Computed values

Formula  Case  Method  Remark  Result
amorphous In-Zn oxide (In:Zn = 1:2)  Zn atom (bonded to 4 O; to 5 O without the defect; 3.26 Å from the defect) at interstitial H (charge +1; as a hydroxyl; nearest metals Zn at 2.3 Å, Zn at 2.5 Å, Zn at 2.5 Å, In at 2.6 Å and Zn at 2.7 Å)  HSE06 on r2SCAN geometries  such values missed their lab check; a learned potential made the glass  quadrupole coupling C_Q of ⁶⁷Zn 22.5 MHz
amorphous mixed oxide of indium, gallium and zinc in the atomic proportions 2:1:3  Zn atom (bonded to 4 O; 3.65 Å from the defect) at an O vacancy holding one H (charge -1; as H on metal; the missing O was bonded to 2 In and 2 Zn; nearest metals In at 2.2 Å, In at 2.3 Å, Zn at 2.4 Å, Ga at 2.9 Å and Zn at 3.0 Å)  LAK on r2SCAN geometries  such values missed their lab check; a learned potential made the glass; it may ionize in a larger cell; metals trap two of the electrons, and in HSE06 such forms are almost never as stable as charge +1  quadrupole coupling C_Q of ⁶⁷Zn 31.2 MHz
amorphous gallium zinc oxide with an atomic Ga:Zn ratio of 2:1  Zn atom (bonded to 4 O; 3.65 Å from the defect) at interstitial H (charge -1; as a hydroxyl; nearest metals Ga at 2.4 Å, Zn at 2.4 Å, Zn at 2.5 Å, Ga at 3.0 Å and Ga at 3.4 Å)  r²SCAN  such values missed their lab check; a learned potential made the glass; metals trap two of the electrons; includes a lasting rearrangement of the glass; the sign means little, as η is near 1  quadrupole coupling C_Q of ⁶⁷Zn -4.4 MHz; field-gradient asymmetry η 0.94
amorphous gallium zinc oxide with an atomic Ga:Zn ratio of 1:1  Zn atom (bonded to 5 O; 3.94 Å from the defect) at an O vacancy (charge 0; the missing O was bonded to 2 Ga and 1 Zn; nearest metals Ga at 1.5 Å, Ga at 1.6 Å, Zn at 2.3 Å, Zn at 3.3 Å and Ga at 3.6 Å)  r²SCAN  such values missed their lab check; a learned potential made the glass  quadrupole coupling C_Q of ⁶⁷Zn -9.7 MHz; field-gradient asymmetry η 0.81